(110)-oriented Ti2PdCu2 surface in P4/nmm, 9.0 Å film by GGA-PBEsol => near-Fermi-level density of states (DOS, window half-width ≈ 0.2 eV) 0.691 states/eV per atom
MoRu2Si in P4/mmm by r²SCAN => atomic volume 13.4 Å³ per atom
(110)-oriented Cs4KAu5 surface in P4/mmm, 5.9 Å film by HSE => calculated band gap 1.41 eV
(010)-oriented SrSO3 surface in P21/m, 5.3 Å film by DFT-LDA (remark: doubtful: it includes the strain energy of another functional's geometry) => E_surf 0.77 J m-2
Ca3Au4Sn in R-3m, Pb dopant on a Sn site, 1 in 4 by r²SCAN => near-Fermi-level density of states (DOS, window half-width ≈ 0.4 eV) 0.379 states/eV per atom
cubic perovskite CsYbBr3, I dopant on a Br site, 1 in 24 by rVV10 (remark: doubtful: it includes the strain energy of another functional's geometry) => substitutional energy 0.72 eV
LaNb2Fe9 in C2/m, Ta substituting for Nb, 1 in 6 by r²SCAN (remark: doubtful) => substitutional energy -0.13 eV
In2TeS, P dopant on a S site in a sheet, 1 in 9 by r²SCAN (remark: doubtful) => VBM depth below vacuum 5.92 eV